DFT results

Task: estimate the PBEsol+SOC result for CaO₄Ru (I4₁/a, tetragonal) (-1% (001) biaxial strain).
Answer: largest on-site spin moment 0.974 μB and maximum magnitude of the site-projected orbital moment 0.052 μB

Task: estimate the mBEEF result for Cr₄MgMnSe₈ (F4̄3m, cubic).
Answer: largest on-site spin moment 4.386 μB

Q: What does r2SCAN+D3(BJ) give for AgCuO₁₀Se₄ (P1̄, triclinic)?
A: The largest on-site spin moment is 0.610 μB.

Q: What does EV93 give for NbCoSi (F-43m) (on the lattice of VCoSi)?
A: The largest on-site spin moment is 0.000 μB.

Q: What does OFR2 give for Ba₂CrO₅SSb (I4mm, tetragonal)?
A: The largest on-site spin moment is 2.773 μB.

Q: What does PBEsol+SOC give for CrRu₂Si (R3̄m, rhombohedral)?
A: The largest on-site spin moment is 2.085 μB and the maximum magnitude of the site-projected orbital moment is 0.010 μB.

Q: What does PBEsol give for AgCr₄NiS₈ (F4̄3m, cubic) (in the AgCr₄NiSe₈ lattice) (remark: doubtful)?
A: The largest on-site spin moment is 2.744 μB.

Q: What does HSE06 give for Fe₃O₅Sr₂ (Cmmm, orthorhombic)?
A: The largest on-site spin moment is 3.571 μB.

Q: What does r2SCAN0 give for Al₃Cl₄O₄V (Fmm2, orthorhombic)?
A: The largest on-site spin moment is 1.643 μB.

Task: estimate the PBEsol result for Mg₂MoO₈Sc₂W (C2/m, monoclinic) (remark: not the ground state; doubtful: two programs disagree under PBEsol).
Answer: largest on-site spin moment 0.939 μB and energy of mixing ΔE_mix (reference states: MgScMoO₄ and MgScWO₄, both in space group Imma) -12.70 meV per atom

Q: What does PBEsol+U give for Cl₄Fr₂I₂Mn (I4/mmm, tetragonal)?
A: The largest on-site spin moment is 3.779 μB.

Task: estimate the TPSSh result for Br₆HOs (C2/m, monoclinic) (under 4 GPa).
Answer: largest on-site spin moment 1.735 μB

Q: What does rVV10 give for NiC2N2SeS (Cm) (+3% uniaxial strain along [010])?
A: The largest on-site spin moment is 1.304 μB, the strain energy is 1.568 meV per atom and the axial stress under uniaxial loading (tensile positive) is 0.977 GPa.

Task: estimate the rev-vdW-DF2 result for F₆NiW (R3̄, rhombohedral).
Answer: largest on-site spin moment 1.378 μB

Q: What does LDA+U+SOC give for LiNiO₂ (P2₁/c, monoclinic)?
A: The largest on-site spin moment is 0.959 μB and the maximum magnitude of the site-projected orbital moment is 0.087 μB.

Q: What does LDA give for NaFeI4 (I-4)?
A: The largest on-site spin moment is 3.395 μB.

Q: What does LDA give for stannite-type CuInMn₂Se₄ (-1.5% (001) biaxial strain)?
A: The largest on-site spin moment is 4.534 μB.

Q: What does SOGGA give for FeKLu₂O₆ (R3̄, rhombohedral)?
A: The largest on-site spin moment is 2.323 μB.

Task: estimate the MS-PBEl result for SrMn2Bi2 (I4/mmm) (at 0.5 GPa).
Answer: largest on-site spin moment 4.112 μB

Task: estimate the HSE12s result for GaMoO₃ (P2₁/m, monoclinic) (remark: not the ground state).
Answer: largest on-site spin moment 2.007 μB

Task: estimate the BEEF-vdW result for FeNbO₆V (P1, triclinic).
Answer: largest on-site spin moment 3.583 μB

Q: What does vdW-DF-cx give for MnO₃Pb (R3̄, rhombohedral)?
A: The largest on-site spin moment is 2.603 μB.

Q: What does r2SCAN+rVV10 give for Ba2V3O9 (P21) (-0.5% biaxial strain in the (001) plane)?
A: The largest on-site spin moment is 0.767 μB, the strain energy is 0.291 meV per atom and the half-trace of the in-plane stress tensor (compression negative) is -0.634 GPa.

Task: estimate the HISS result for Bi₂CeLi₃ (P3̄m1, trigonal) (+0.75% (101̄0) biaxial strain).
Answer: largest on-site spin moment 1.008 μB, strain energy 0.730 meV per atom and half-trace of the in-plane stress tensor (compression negative) 0.648 GPa

Task: estimate the PBEsol result for AuF₆Fe (R3̄, rhombohedral) (in the RuAuF₆ lattice).
Answer: largest on-site spin moment 3.450 μB

Q: What does LDA give for NbReSeTe3 (P3m1) (remark: doubtful: a missing or small moment may come from starting with too little spin, or none)?
A: The largest on-site spin moment is 0.000 μB.

Q: What does LDA give for CrLiSe₂ (R3m, rhombohedral)?
A: The largest on-site spin moment is 2.780 μB.

Q: What does vdW-DF-C09 give for BaMnOS (P2₁/m, monoclinic)?
A: The largest on-site spin moment is 4.110 μB.

Task: estimate the r2SCAN+rVV10 result for VTe2 (P-6m2) (on the lattice of MoTe2).
Answer: largest on-site spin moment 1.220 μB

Q: What does r2SCAN give for Gd₂O₇Si₂ (C2/m, monoclinic) (+0.75% (100) biaxial strain)?
A: The largest on-site spin moment is 6.923 μB, the strain energy is 0.854 meV per atom and the half-trace of the in-plane stress tensor (compression negative) is 1.356 GPa.

Q: What does optPBE-vdW give for MgMn₂O₃ (C2/m, monoclinic)?
A: The largest on-site spin moment is 4.294 μB.

Task: estimate the rVV10 result for orthorhombic CuGeO₃ (remark: not the ground state).
Answer: largest on-site spin moment 0.640 μB